{"compound": "monoclinic zirconia", "space_group": "#14", "system": "Cl_O–Sc_Zr complex, charge -1, spin 1/2, on the O site with 3 Zr at a mean 2.09 Å, about C1 symmetry, nucleus: Zr with 6 O at 2.11 to 2.28 Å and 1 Cl at 2.44 Å, with the most spin", "method": "PBEsol on HSE06 geometries", "remark": "not checked against measurements", "⁹¹Zr nuclear quadrupole coupling constant (NQCC) [MHz]": -18.1}